Simulation summary

Crystal & Space group & Case & Functional & Remark & Result \\
\hline
baddeleyite (ZrO2) & - & Pd dopant on a Zr site, total magnetic moment 1 μB for q = -1 and 0 μB for q = -2, metastable configuration at q = -1 & HSE06 & the host also self-traps holes; such energies were too low in their lab check & vertical luminescence energy for valence-band hole capture, initial defect charge -2 0.92 eV; vertical photoionization energy for hole emission from charge state -1 3.27 eV \\
3C-SiC & - & O dopant on a C site, overall spin moment 0 μB when the defect charge is +2, 1 μB when it is +1 & r2SCAN & such energies were too low in their lab check & vertical optical emission energy, conduction band to defect, charge +2 before capture 0.17 eV; vertical optical transition energy for electron ionization at q = +1 0.39 eV; vertical luminescence energy for valence-band hole capture, initial defect charge +1 1.33 eV; vertical photoionization energy for hole emission from charge state +2 1.56 eV \\
w-AlN & - & complex formed by a C dopant on a N site and an Al monovacancy, total magnetic moment 0 μB for q = -2 and 1 μB for q = -3, metastable configuration at q = -2 & r2SCAN & the pair isn't bound at some charges; such energies were too low in their lab check & vertical optical emission energy, conduction band to defect, charge -2 before capture 1.80 eV; vertical optical transition energy for electron ionization at q = -3 2.87 eV; vertical luminescence energy for valence-band hole capture, initial defect charge -3 2.03 eV; vertical photoionization energy for hole emission from charge state -2 3.11 eV \\
anatase (TiO2) & - & vanadium dopant on a Ti site, overall spin moment 0 μB when the defect charge is +1, 1 μB when it is 0 & HISS & the host also self-traps holes; such values missed their lab check & vertical luminescence energy for valence-band hole capture, initial defect charge 0 1.07 eV; vertical photoionization energy for hole emission from charge state +1 3.36 eV \\
monoclinic HfO2 & - & complex formed by a Ba dopant on a Hf site and a F dopant on an O site, O site with 3 Hf ligands, mean bond length 2.08 Å, net spin moment 1 μB when the charge is +2 and 0 μB when it is +1 & r2SCAN & one charge would lose its carrier to a band; such energies were too low in their lab check & vertical optical emission energy, conduction band to defect, charge +2 before capture 3.48 eV \\
diamond cubic Si & Fd-3m & complex formed by Se on a lattice site and Te on a lattice site, overall spin moment 1 μB when the defect charge is +1, 0 μB when it is 0 & HISS & depends on the cell's size; such values missed their lab check & vertical optical emission energy, conduction band to defect, charge +1 before capture 0.08 eV; vertical optical transition energy for electron ionization at q = 0 0.10 eV; vertical luminescence energy for valence-band hole capture, initial defect charge 0 1.32 eV; vertical photoionization energy for hole emission from charge state +1 1.34 eV \\
ordered Hf0.5Zr0.5O2 & Pc & S dopant on an O site, O site, 2 Hf + 1 Zr neighbours at a mean 2.11 Å, net moment 1 μB at charge +3 and 0 μB at charge +2, metastable form at charge +3 & HSE06 & one charge is never the lowest (negative U); such energies were too low in their lab check & vertical optical emission energy, conduction band to defect, charge +3 before capture 3.82 eV \\
alpha-quartz SiO2 & P3221 & F on O's site next to a vacancy of O, net spin 1 μB at charge 0 and 0 μB at charge -1, in a metastable form at charge 0 & HISS & it has rearranged away from the named sites; such values missed their lab check & vertical optical emission energy, conduction band to defect, charge 0 before capture 0.30 eV; vertical optical transition energy for electron ionization at q = -1 6.56 eV; vertical luminescence energy for valence-band hole capture, initial defect charge -1 2.41 eV; vertical photoionization energy for hole emission from charge state 0 8.68 eV \\
zinc-blende GaP & F-43m & native P interstitial, total magnetic moment 0 μB for q = +1 and 1 μB for q = 0, metastable configuration at q = 0 & HSE06 & such energies were too low in their lab check & vertical optical emission energy, conduction band to defect, charge +1 before capture 0.31 eV; vertical optical transition energy for electron ionization at q = 0 1.20 eV; vertical luminescence energy for valence-band hole capture, initial defect charge 0 1.06 eV; vertical photoionization energy for hole emission from charge state +1 1.95 eV \\
bixbyite In2O3 & - & complex formed by a Sn dopant on an In site and an O monovacancy, In site with 6 O ligands, mean bond length 2.19 Å, net spin moment 1 μB when the charge is +2 and 0 μB when it is +1 & HISS & one charge is never the lowest (negative U); the pair isn't bound at some charges; the host also self-traps holes; such values missed their lab check & vertical luminescence energy for valence-band hole capture, initial defect charge +1 1.60 eV \\
α-Al2O3 & R-3c & N dopant on an O site, overall spin moment 0 μB when the defect charge is +3, 1 μB when it is +2 & HISS & it has rearranged away from the named sites; a lower electronic state was found; such values missed their lab check & vertical optical emission energy, conduction band to defect, charge +3 before capture 2.17 eV; vertical photoionization energy for hole emission from charge state +3 7.28 eV \\
β-Ga2O3 & - & complex formed by a N dopant on an O site and a Ga monovacancy, CN(Ga site) = 4 O at 1.84 Å on average, CN(O site) = 3 Ga at 1.87 Å on average, total moment 2 μ_B in the 0 charge state and 1 μ_B in the -1 charge state & HISS & one charge is never the lowest (negative U); the host also self-traps holes; such values missed their lab check & vertical luminescence energy for valence-band hole capture, initial defect charge -1 1.84 eV \\
beta-Si3N4 & P63/m & C on Si's site, net spin 1 μB at charge -1 and 0 μB at charge -2 & DD-r2SCAN & one charge is never the lowest (negative U); such values missed their lab check & vertical optical emission energy, conduction band to defect, charge -1 before capture 0.29 eV; vertical optical transition energy for electron ionization at q = -2 4.19 eV; vertical luminescence energy for valence-band hole capture, initial defect charge -2 2.76 eV; vertical photoionization energy for hole emission from charge state -1 6.66 eV \\
zinc-blende InP & F-43m & Ru dopant on an In site, overall spin moment 0 μB when the defect charge is +1, 1 μB when it is 0 & HISS & such values missed their lab check & vertical optical emission energy, conduction band to defect, charge +1 before capture 0.63 eV; vertical optical transition energy for electron ionization at q = 0 1.11 eV; vertical luminescence energy for valence-band hole capture, initial defect charge 0 0.62 eV; vertical photoionization energy for hole emission from charge state +1 1.10 eV \\
zinc-blende GaAs & - & native As interstitial, total magnetic moment 1 μB for q = 0 and 0 μB for q = -1, metastable configuration at q = 0 & DD-r2SCAN & such values missed their lab check & vertical optical emission energy, conduction band to defect, charge 0 before capture 0.11 eV; vertical optical transition energy for electron ionization at q = -1 0.71 eV; vertical luminescence energy for valence-band hole capture, initial defect charge -1 0.64 eV; vertical photoionization energy for hole emission from charge state 0 1.24 eV \\
hexagonal La2O3 & P-3m1 & C dopant on an O site, total magnetic moment 1 μB for q = +3 and 2 μB for q = +2, metastable configuration at q = +2 & HSE06 & one charge is never the lowest (negative U); a lower electronic state was found; the host also self-traps holes; such energies were too low in their lab check & vertical luminescence energy for valence-band hole capture, initial defect charge +2 2.91 eV; vertical photoionization energy for hole emission from charge state +3 5.14 eV \\